Computed values

La3SmNi4 in P3m1 | DFT (r2SCAN) | formation energy: -0.24 eV atom⁻¹
tantalum vanadium sulfide (Ta$_{3}$V$_{10}$S$_{24}$) in Cm | DFT (r2SCAN) | crystal density: 4.36 g/cm³ | ΔE vs. competing phases: 15 meV per atom | E$_{coh}$: 4.96 eV atom⁻¹
osmium zinc aluminum silicide (Os$_{4}$ZnAl$_{6}$Si) in C2 | DFT (r2SCAN) | magnetization M: 0.00 Bohr magnetons per atom
Lu2TeSI2 in P21/m | hybrid DFT (HSE06) | formation energy: -1.76 eV atom⁻¹
Tl2TiO3 in P21/m, (110) surface | DFT (r2SCAN) | ionisation energy: 4.68 eV
I$_{3}$KP$_{2}$Sr$_{4}$ in Immm | hybrid DFT (HSE06) | calculated smallest valence-to-conduction band separation at the same k-point: 2.40 eV
Mn8Si in Fmm2 | DFT (r2SCAN) | crystal density: 6.39 g/cm³ | ΔE vs. competing phases: 52 meV per atom | E$_{coh}$: 3.46 eV atom⁻¹ | Fermi-level density of states: 0.65 per eV per atom
KSr2YPtZn3 in Cm, monoclinic | r2SCAN+rVV10 | formation energy: -0.45 eV atom⁻¹
Y2Be2MnSi2O10 in P21/c | r2SCAN+U | formation energy: -3.31 eV atom⁻¹
CeTh3O8 in R-3m | DFT (r2SCAN) | magnetization M: 0.00 Bohr magnetons per atom
lithium magnesium cobalt arsenide (LiMg$_{2}$CoAs$_{2}$) in P-4m2 | r2SCAN+rVV10 | formation energy: -0.46 eV atom⁻¹
Hf2CN in R-3m, (10-14) surface, slab: large | RPBE | H adsorption energy (RPBE): 0.30 eV
Pt-Ga compound Pt$_{2}$Ga$_{3}$ in P-3m1, (11-20) surface plane, sites: 2 | the study of adsorption in the RPA (on RPBE's orbitals and structures) | RPA site energy difference for adsorbed H (atop minus most favorable other site): -0.26 eV | ΔE$_{RPA}$(top − best non-top site) for CO: -0.50 eV
Cs2Sc15In15Te32 in R-3m | r2SCAN+rVV10 | magnetization M: 0.00 Bohr magnetons per atom
AgRbS$_{2}$SeZr in Pnma | DFT (r2SCAN) | electronic contribution to the dielectric constant from r2SCAN: 6.16
copper tungsten oxide (Cu$_{2}$WO$_{4}$) in Pbcn | DFT (r2SCAN) | G-modulus: 35 GPa | modulus of elasticity in tension: 89 GPa
Co$_{2}$Cs$_{4}$N$_{7}$ReV in P-1 | DFT (r2SCAN) | atomic volume: 20.3 A^3/atom
strontium indium tin oxide (Sr$_{8}$InSn$_{7}$O$_{24}$) in P-1, (001) surface plane | DFT (r2SCAN) | γ$_{surf}$: 1.22 J m-2
mercury indium aluminum sulfide (HgInAlS$_{4}$) in I-4 | HSE06+D3 | magnetization M: 0.00 Bohr magnetons per atom
magnesium zirconium nitride (MgZr$_{3}$N$_{4}$) in I4/mmm | DFT (r2SCAN) | G-modulus: 173 GPa | modulus of elasticity in tension: 419 GPa
samarium platinum oxide (Sm$_{2}$Pt$_{2}$O$_{7}$) in Fd-3m | DFT (r2SCAN) | atomic volume: 12.6 A^3/atom
Al$_{2}$Li$_{2}$O$_{16}$TeW$_{3}$ in Cmm2 | DFT (r2SCAN) | formation energy: -2.30 eV atom⁻¹
NaPrTe2 in Fd-3m | G₀W₀@r2SCAN (remark: 4f levels left out) | calculated G₀W₀ quasiparticle band gap: 2.26 eV
cesium indium telluride (CsIn$_{2}$Te$_{4}$) in C2/m | r2SCAN+rVV10 | G-modulus: 8 GPa | modulus of elasticity in tension: 20 GPa
calcium cobalt platinum antimonide (CaCoPt$_{5}$Sb) in P4/mmm | DFT (r2SCAN) | crystal density: 15.29 g/cm³ | ΔE vs. competing phases: 141 meV per atom | E$_{coh}$: 5.14 eV atom⁻¹ | Fermi-level density of states: 0.35 per eV per atom
titanium tungsten carbide (Ti$_{3}$W$_{10}$C$_{13}$) in P-6 | DFT (r2SCAN) | formation energy: -0.13 eV atom⁻¹
CsCuO$_{14}$Ta$_{4}$Y$_{2}$ in P2$_{1}$/c | hybrid DFT (HSE06) | magnetization M: 0.00 Bohr magnetons per atom
Bi$_{5}$I$_{8}$La$_{3}$O$_{8}$ in Cmm2 | r2SCAN+rVV10 | G-modulus: 22 GPa | modulus of elasticity in tension: 55 GPa
TaMoN in P4/nmm | hybrid DFT (HSE06) | calculated E$_{g}$: 0.00 eV
As$_{3}$Ge$_{5}$Pt$_{8}$S$_{8}$ in P1, (001) surface plane | the study of adsorption in HSE06+D4 (starting from r2SCAN's structures) (remark: on one of two sides that nearly tie) | energy change on hydrogen adsorption using the HSE06 hybrid functional with Grimme's D4 dispersion: -0.37 eV | energy change on sulfur adsorption using the HSE06 hybrid functional with Grimme's D4 dispersion: 0.60 eV | ΔE_H* − ΔE_S* at the HSE06-D4 level: -0.97 eV
nickel cobalt oxide (NiCoO$_{2}$) in C2/m | DFT (r2SCAN) | atomic volume: 9.6 A^3/atom
AgNaO$_{3}$Se$_{2}$Si$_{2}$ in P2 | DFT (r2SCAN) | crystal density: 3.49 g/cm³ | ΔE vs. competing phases: 73 meV per atom | E$_{coh}$: 4.79 eV atom⁻¹